r2SCAN run on o-HfO2 (#29), diffusion of interstitial silicon, path: the lowest for long-range travel along one line, charge 0 (remark: a rival form or path lies close; not checked against measurements) finished: migration volume (positive if pressure raises the barrier) = 10.0 Å³, slope of the migration barrier with tensile biaxial strain in the (001) plane = -131 meV/%, slope of the migration barrier with tensile strain under uniaxial stress along [100] = 8 meV/%
r2SCAN+rVV10//rev-vdW-DF2 run on the reaction SiH3SiH2SiH2* → SiH3SiH2* + SiH2* on Si-terminated CoSi2(111) (remark: the same calculation in rev-vdW-DF2 missed its lab check; a pose with a barely broken bond is lower) finished: activation barrier from the adsorbed reactant = 0.15 eV
harmonic transition-state theory on optB88-vdW//rev-vdW-DF2 run on conversion of adsorbed Mo(NH2)F4 to adsorbed Mo(HF)(NH)F3 on Mo/N-terminated β-Mo2N(001) (remark: the same calculation in rev-vdW-DF2 missed its lab check on barriers) finished: log10 of the forward rate constant in s⁻¹ (200 °C) = -1.6, log10 of the forward rate constant in s⁻¹ (300 °C) = 1.0, log10 of the forward rate constant in s⁻¹ (400 °C) = 2.8, log10 of the backward rate constant in s⁻¹ (300 °C) = 9.3
LAK on r2SCAN geometries run on a-InGaO (In:Ga = 3:1), O atom (bonded to 3 In and 1 Ga; 2.76 Å from the defect) at interstitial H (charge -1; as a hydroxyl; nearest metals In at 2.7 Å, In at 2.7 Å, In at 2.7 Å, Ga at 2.8 Å and In at 3.2 Å) (remark: such values missed their lab check; a learned potential made the glass; metals trap two of the electrons, and in HSE06 such forms are almost never as stable as charge +1; includes a lasting rearrangement of the glass) finished: quadrupole coupling C_Q of ¹⁷O = 2.44 MHz
r2SCAN run on amorphous In-Ga-Zn oxide (In:Ga:Zn = 1:2:1), Ga atom (bonded to 5 O; 3.81 Å from the defect) at interstitial H (charge -1; as H on metal; nearest metals Ga at 1.6 Å, Zn at 2.1 Å, Ga at 2.7 Å, Ga at 3.1 Å and Ga at 3.2 Å) (remark: not checked against measurements; a learned potential made the glass; usually not the lowest form at this charge; includes a lasting rearrangement of the glass; without the cell's charged background, about 0.2 eV higher per unit of positive charge; with the core hole its sign may differ) finished: initial-state Ga 1s binding-energy shift (relative to its element's mean in the defect-free film) = 0.30 eV, initial-state Ga 1s binding-energy shift (relative to the same atom without the defect) = 0.00 eV
HSE06 run on ε-CoSi (remark: not checked against measurements; this method has a lower state, which isn't used) finished: ballistic conductance per area (across the (001) plane) = 0.0234 ×10¹⁵ S/m², ballistic conductance per area (across the (110) plane) = 0.0233 ×10¹⁵ S/m², ballistic conductance per area (across the (111) plane) = 0.0234 ×10¹⁵ S/m², ballistic conductance per area (mean over all planes) = 0.0233 ×10¹⁵ S/m²
rev-vdW-DF2 run on Bi on S's site in free-standing monolayer 2H-MoS2 (remark: such values missed their lab check) finished: transition level above valence band (+1/0) = -0.07 eV, transition level below conduction band (+1/0) = 1.80 eV, transition level relative to the vacuum level (+1/0) = -6.23 eV, transition level above valence band (0/-1) = 0.85 eV, transition level below conduction band (0/-1) = 0.88 eV, transition level relative to the vacuum level (0/-1) = -5.31 eV
a mean-field microkinetic model on r2SCAN+rVV10//rev-vdW-DF2 (worse than guessing on published processes) run on Ir(acac)(CO)2/purge/NH3/purge/H2/purge sequence for thermal ALD of Ir on Ir(111), doses: 10 Pa for 2 s then 100 Pa for 10 s then 100 Pa for 10 s, with 5 s purges, acac: acetylacetonate (remark: this model missed its lab check; the model has no sink for the precursor's carbon, so any that stays limits growth; unlimited, CVD-like growth from an endless supply of gas, with solid C favoured) finished: net Ir growth per cycle (400 °C) = 11 atoms/nm²
ωB97M-V/SMD//B3LYP-D4 run on the aqueous cleavage of the B-O bond of BF2-OSi(OH)3 (a cluster model of borosilicate glass) by water, 3 further explicit waters, in pure water, associative path (remark: this method missed its lab check) finished: Gibbs energy barrier at 25 °C (largest rise from the reactants or any minimum reached first) = 43.4 kJ/mol, log10 of the Eyring rate per bond in s⁻¹ (25 °C, in pure water) = 5.2
binary-encounter-Bethe (BEB) theory on Hartree-Fock orbitals with an ωB97M-V threshold run on gaseous In(OEt)3, name: triethoxoindium (remark: not checked against measurements) finished: electron-impact ionization rate coefficient (Maxwellian electrons, kT = 2 eV) = 4.6e-16 m³/s, electron-impact ionization rate coefficient (Maxwellian electrons, kT = 3 eV) = 3.9e-15 m³/s, electron-impact ionization rate coefficient (Maxwellian electrons, kT = 5 eV) = 2.7e-14 m³/s, electron-impact ionization rate coefficient (Maxwellian electrons, kT = 10 eV) = 1.5e-13 m³/s
transition-state theory on ωB97M-V//PBE0-D3(BJ) run on the gas-phase reaction Mo(NEtMe)4 → Mo(NHMe)(NEtMe)3 + C2H4 (remark: not checked against measurements) finished: log10 of the high-pressure rate constant in s⁻¹ (200 °C) = -17.4, log10 of the high-pressure rate constant in s⁻¹ (300 °C) = -11.9, log10 of the high-pressure rate constant in s⁻¹ (400 °C) = -8.1
RPBE//rev-vdW-DF2 run on CH3O adlayer on the Mo(110) surface, supercell area of 1.12 nm² (remark: the surface itself rearranges; at best metastable in rev-vdW-DF2; a forced packing, past saturation) finished: mean formation energy per adsorbate (13.4 per nm², against CH4(g), H2O(g) and H2(g)) = 1.93 eV
rev-vdW-DF2 run on Rh(C2H5)Cl2/Rh(111) (remark: this method missed its lab check) finished: formation energy (against Rh(s), CH4(g), HCl(g) and H2(g)) = -0.27 eV
B2GP-PLYP-D3(BJ)//ωB97X-D3(BJ) run on gas-phase dissociative ionization e⁻ + AlMe2(hfac) → AlMe2 + hfac⁺ (rearranged) + 2 e⁻, hfac: hexafluoroacetylacetonato (remark: not checked against measurements) finished: thermochemical threshold energy at 0 K = 16.11 eV
PBE0-D3(BJ)//ωB97X-D3(BJ) run on gas-phase dissociation GeH3(OMe) → GeH2(OMe) + H (remark: not checked against measurements) finished: bond dissociation energy at 0 K = 3.37 eV
optB86b-vdW on r2SCAN geometries run on WC (#187), Ni in solid solution, rich conditions defined by equilibrium with the elemental solids or by vacancy formation energies falling to zero, other intermetallic or compound phases disregarded (remark: the same calculation in r2SCAN missed its lab check) finished: equilibrium activation energy of diffusion by W vacancies, from its most stable site (W-rich) = 9.45 eV, equilibrium activation energy of diffusion by C vacancies, from its most stable site (W-rich) = 5.80 eV, equilibrium activation energy of diffusion by W vacancies, from its most stable site (C-rich) = 8.96 eV, equilibrium activation energy of diffusion by C vacancies, from its most stable site (C-rich) = 7.27 eV
harmonic transition-state theory on RPBE//rev-vdW-DF2 run on the reaction C2H5* → CH3* + CH2* on Si-terminated tetragonal MoSi2(112) finished: log10 of the forward rate constant in s⁻¹ (200 °C) = -15.4, log10 of the forward rate constant in s⁻¹ (300 °C) = -10.5, log10 of the forward rate constant in s⁻¹ (400 °C) = -7.0, log10 of the backward rate constant in s⁻¹ (300 °C, per site at unit coverages) = -10.1
r2SCAN run on AuAl (#11), V_AuV_Al, lattice parameter β = 92 deg (remark: not checked against measurements; a lower path may exist) finished: migration volume (across (001)) = -2.8 Å³, Vineyard attempt frequency (across (001)) = 130 THz, magnitude of the saddle's imaginary frequency (across (001)) = 1.1 THz
LAK on r2SCAN geometries run on a-GaZnO (Ga:Zn = 1:5), Zn atom (bonded to 4 O; 3.71 Å from the defect) at an O vacancy (charge 0; the missing O was bonded to 4 Zn; nearest metals Zn at 1.6 Å, Zn at 1.7 Å, Zn at 1.7 Å, Zn at 1.9 Å and Zn at 3.7 Å) (remark: such values missed their lab check; a learned potential made the glass) finished: quadrupole coupling C_Q of ⁶⁷Zn = 30.7 MHz
ωB97M-V//ωB97X-D3(BJ) run on the gas-phase ion-pair formation e⁻ + HNsBu2 → CH3CHNHCH(CH3)CH2CH3⁺ + C2H5⁻ + e⁻, parent molecule: di-sec-butylamine (remark: not checked against measurements) finished: thermochemical threshold energy at 0 K = 8.62 eV
HSE06 run on α-Al2O3 (R-3c), Si on Al's site next to a vacancy of O, charge 0, spin 1/2, about C1 symmetry, nucleus: Si with 3 O at 1.78 to 1.93 Å, part of the defect and with the most spin (remark: this charge is never the stable one; the isotropic part lacks core polarization) finished: isotropic ²⁹Si hyperfine coupling a = -1703 MHz, axial ²⁹Si hyperfine coupling b (A∥ = a + 2b) = -14.2 MHz
ωB97M-V//ωB97X-D3(BJ) run on anion dissociation (NiF3⁻ → NiF2⁻ + F, gas phase) (remark: not checked against measurements) finished: dissociation energy at 0 K = 4.42 eV
PBEsol on HSE06 geometries run on bilayer of a-Al2O3 on top of a-InGa3Zn2O8, O vacancy (charge 0; 5.2 Å into the amorphous Al2O3 from the interface; nearest its centre are Al at 1.6 Å, Al at 2.0 Å and Al at 2.1 Å) in a stack (remark: atoms' shifts narrowly missed their lab check; one small model of the interface) finished: initial-state O 1s binding-energy shift caused by the defect (one atom 2.6 Å from the defect's centre, the lower in value of 2 sorts there) = -0.04 eV, initial-state O 1s binding-energy shift caused by the defect (one atom 2.6 Å from the defect's centre, the higher in value of 2 sorts there) = 0.19 eV, initial-state O 1s binding-energy shift caused by the defect (one atom 2.7 Å from the defect's centre, the lower in value of 2 sorts there) = -0.01 eV, initial-state O 1s binding-energy shift caused by the defect (one atom 2.7 Å from the defect's centre, the higher in value of 2 sorts there) = 0.11 eV, initial-state O 1s binding-energy shift caused by the defect (one atom 2.9 Å from the defect's centre) = -0.06 eV, initial-state O 1s binding-energy shift caused by the defect (one atom 3.0 Å from the defect's centre) = 0.10 eV
PBEsol run on C15 YIr2 (#227), at the r2SCAN equilibrium geometry finished: product ρλ of resistivity and mean free path (constant mean free path) = 24.9 ×10⁻¹⁶ Ω m²
r2SCAN-D4//ωB97X-D3(BJ) run on gas-phase dissociative ionization e⁻ + RuCpEt(CO) → RuCp(CO) + C2H5⁺ + 2 e⁻ (remark: not checked against measurements) finished: thermochemical threshold energy at 0 K = 11.14 eV
scalar-relativistic PBE0 run on isolated neutral Ta–W diatomic system, head-on impact, CM-frame energies, lowest electronic state obtained (remark: not checked against measurements) finished: distance of closest approach (at 300 eV) = 0.972 Å, distance of closest approach (at 1000 eV) = 0.753 Å, distance of closest approach (at 3000 eV) = 0.575 Å
HSE06-D3(BJ)//r2SCAN+rVV10 run on Si(100)-(2×1) surface with one NH2 and one H per dimer (all NH2 on the same side of the dimer row), etch step (*Si)2(*SiH)Si(NH2) + HF(g) → (*Si)(*SiH)SiF(NH2) + *SiH (HF breaking the Si-Si back bond), cell area 1.18 nm² (remark: its k-points omit Γ, so the gap may be too wide) finished: calculated gap of the thin slab with its surface states (before the step) = 1.96 eV, highest occupied level of the slab (before the step, relative to vacuum) = -4.82 eV, lowest unoccupied level of the slab (before the step, relative to vacuum) = -2.86 eV, calculated gap of the thin slab with its surface states (at the transition state) = 2.04 eV
RPBE//r2SCAN+rVV10 run on pristine (100) surface of TiN, reaction phenol → C6H5O* + H* (by C-H scission, with the H going to the surface's N), surface cell area 1.16 nm² (remark: not checked against measurements) finished: reaction energy (from the separated reactants to the adsorbed products) = 1.25 eV
PBE0-D3(BJ) on r2SCAN+rVV10 geometries run on amorphous Hf2Si2O5N2, reaction Si-N + H2O → Si-OH + H-N of one molecule with one Si-N bond, at one 1.69 Å bond picked as typical, with the attacked Si bonded to 3 O and 1 N, and the leaving N to 2 Si and 1 Hf at angles of 121° and 139° to the bond (remark: not checked against measurements; a learned potential made the glass; other bonds change too; the search is unsure in glasses with a metal) finished: energy of the molecule beside the bond before it reacts (relative to the free gas and the empty glass) = -0.26 eV
HSE06 on r2SCAN geometries run on one excess Zn atom in amorphous Si-rich silicon nitride (SiN) hydrogenated to 13 at.% H, EF at midgap (remark: not checked against measurements; the glass is a bond-switching model; no lower charge was tried) finished: most stable charge state = 0.00 e
HSE06-D3(BJ) run on β-Si3N4(10-10) (NH2: 4.5 nm⁻², NH: 4.5 nm⁻²), band of the N-H stretch of NH bonded to two Si (6 modes per cell), 1.3 nm² surface cell finished: mean length of the stretching bonds = 1.011 Å
optB88-vdW//rev-vdW-DF2 run on dissociation of SiCl2N(C(CH3)(NCH3))(CH3)* into Me-amd* and SiCl2* on Ni/Si-terminated NiSi(111), Me-amd: N,N'-dimethylacetamidinate (remark: not checked against measurements) finished: reaction energy (each species adsorbed separately) = -0.19 eV